Calculated properties

Formula & Space group & System & Theory & Remark & Result \\
\hline
cubic CoAl (cobalt aluminide) & Pm-3m, No. 221 & Br_i migration & PBEsol + harmonic transition-state theory on rescaled r2SCAN geometries and vibrations & not checked against measurements; run without spin, though r2SCAN would give the crystal moments; the small cell strains the interstitial, raising its energy; the small cell strains the saddle, raising its energy; most of the impurity would be trapped at vacancies, so a measured diffusivity would be lower & log₁₀ D (D in m²/s) at 100 °C -13.7; log₁₀ D (D in m²/s) at 400 °C -10.8; log₁₀ D (D in m²/s) at 800 °C -9.4; apparent activation energy of the diffusion coefficient at 400 °C 0.49 eV; common logarithm of the diffusion frequency factor D₀ in m²/s at 400 °C -7.1 \\
a-InZnO (In:Zn = 1:2) & - & Zn atom (bonded to 4 O; 3.52 Å from the defect) at an O vacancy holding one H (charge +1; as H on metal; the missing O was bonded to 4 Zn; nearest metals Zn at 1.8 Å, Zn at 1.8 Å, Zn at 2.0 Å, Zn at 2.4 Å and Zn at 3.1 Å) & r2SCAN & not checked against measurements; a learned potential made the glass; without the cell's charged background, about 0.2 eV higher per unit of positive charge; with the core hole its sign may differ & initial-state Zn 1s core-level binding energy shift relative to the Zn average in the defect-free film 0.27 eV; initial-state Zn 1s core-level shift (CLS) from the same atom's binding energy in the pristine structure 0.04 eV \\
SiH3N(CH3)2 adsorbed on Si-terminated tetragonal MoSi2(112) precovered with 3.6 (Cp) per nm² & - & slab area 1.65 × 10⁻¹⁴ cm² per cell & optB88-vdW//rev-vdW-DF2 & the same calculation in rev-vdW-DF2 missed its lab check on clean surfaces; the search may have missed a lower arrangement of the layer & adsorption energy (negative values indicate binding) -0.55 eV \\
a-InGaZnO (In:Ga:Zn = 2:1:3) & - & O atom (bonded to 1 In and 4 Zn at 1.96 to 2.31 Å), non-defective cell, melt-quench realization 6 & r2SCAN with semicore states & such values missed their lab check; a learned potential made the glass; the sign means little, as η is near 1 & ¹⁷O quadrupole coupling C_Q (eQV_zz/h) -1.44 MHz \\
baddeleyite (zirconia) & - & point defect Tc_Zr, charge 0, spin 3/2, about C1 symmetry, nucleus: O with 3 Zr at 2.08 to 2.16 Å, 2.77 Å from the atom with the most spin & HSE06 & - & smallest-magnitude principal value of the ¹⁷O hyperfine tensor -4.20 MHz; intermediate-magnitude principal value of the ¹⁷O hyperfine tensor -4.35 MHz; principal component of A(¹⁷O) with the largest absolute value -9.44 MHz; core spin-polarisation contribution to A_iso(¹⁷O) 1.10 MHz \\
hexagonal La2O3 & P-3m1 & Sn on La's site, net spin 0 μB at charge +1 and 1 μB at charge 0, in a metastable form at charge +1 & r2SCAN & one charge is never the lowest (negative U) & ΔQ in the one-dimensional configuration coordinate diagram (+1/0) 3.34 amu^½ Å; largest shift in atomic position between the relaxed +1 and 0 charge states 0.18 angstrom \\
(100)-oriented Si slab with a 2×1 reconstruction and every dimer atom singly terminated by F & - & one impact of a neutral 5 eV H atom, perpendicular incidence, target point 0.1 Å from the highest Si, line 0.59 Å from F lying 1.5 Å above the top and 0.10 Å from Si lying at the top, substrate at 0 K & r2SCAN molecular dynamics & the total energy wasn't well conserved; one trajectory, not a mean & highest single-atom silicon recoil energy in the target 0.25 eV; highest single-atom fluorine recoil energy in the target 0.45 eV \\
reactant complex of the gas-phase reaction MoO2(acac)2 + cyclo[NHSiH2NHSiH2] → MoO2(cyclo[NSiH2NHSiH2])(acac) + Hacac & - & singlet; second reactant: a molecular model of a silazane ring of two Si; surface modeled: silicon nitride; Hacac: acetylacetone (enol), acac: acetylacetonate & r2SCAN-D4//ωB97X-D3(BJ) & not checked against measurements; a structure keeps a stray imaginary mode & H(298 K) − ΣH(free reactants, 298 K) -32.8 kJ/mol \\
homogeneous gas-phase protolytic reaction between SiH2INH2 and NH3 producing SiH2(NH2)2 and HI & - & - & ωB97X-D3(BJ) & - & Si-N bond length in the first product (bond formed by the reaction) 1.71 angstrom; Mayer's bond order for the new silicon-nitrogen bond in the first-listed product 1.17; Hirshfeld charge q(Si) in the first product 0.39 e; interatomic distance R(H-I) of the newly created bond in the second product 1.61 angstrom; H-I Mayer BO (bond formed, product 2) 0.99 \\
densified amorphous SiO2 network & - & reaction Si-O + H2 → Si-H + H-O of one molecule with one Si-O bond, scission of a representative 1.62 Å bond, with 4 O around the attacked silicon and 2 Si subtending 137° at the leaving oxygen & r2SCAN+rVV10 & not checked against measurements; the glass is a bond-switching model & energy of the pre-reaction complex relative to the gas-phase molecule and the bare glass 0.40 eV \\
BH2 on Br-precovered Mo(321) (7.2 Br/nm²) & - & slab area 1.11 × 10⁻¹⁴ cm² per cell & optB88-vdW//rev-vdW-DF2 & the same calculation in rev-vdW-DF2 missed its lab check on clean surfaces & formation energy with BH3(g) and H2(g) as reference states -1.94 eV; change in E_ads with respect to the pristine surface (positive = less strongly bound) 0.60 eV \\
hexagonal Ta5N6 & P6_3/mcm, No. 193 & point defect Ge_Ta, most stable of the symmetry-inequivalent sites & optB86b-vdW on r2SCAN geometries & not checked against measurements & defect formation energy of dissolved Ge, chemical potentials fixed by bulk Ge and bulk Ta 3.62 eV \\